Pca2_1 HfO2 (111) slab in vacuum (6 cation layers), polar axis c, with 1 × (OH⁻ added on the positive face and H⁺ added on the negative face), doped with 2 N for O and 1 O vacancy per 45 Å² cell, dopants in the outermost cation layer at the polarization's negative face by one-shot HSE06 on r2SCAN+rVV10 orbitals and geometries (remark: not checked against measurements; includes a lasting rearrangement of the host; sensitive to the arrangement of H; the k-mesh can miss a band edge) → ionisation energy (polarization's positive face) 6.84 eV, ionisation energy (polarization's negative face) 6.62 eV, electron affinity (polarization's positive face) 1.75 eV, electron affinity (polarization's negative face) 1.53 eV, theoretical band gap (counting any surface states) 5.09 eV
Pca2_1 ZrO2 (001) slab in vacuum (6 cation layers), c-axis polar slab, 1×2 periodicity, 2 × (OH⁻ on the positive, H⁺ on the negative face), 1 La_Zr plus 1 H_i per 53 Å² cell, dopants in the top cation layer of the P+ surface by r2SCAN+rVV10 (remark: not checked against measurements; sensitive to the arrangement of H; the k-mesh can miss a band edge) → ionisation energy (polarization's positive face) 6.34 eV, ionisation energy (polarization's negative face) 5.71 eV, electron affinity (polarization's positive face) 2.32 eV, electron affinity (polarization's negative face) 1.70 eV, theoretical band gap (counting any surface states) 4.01 eV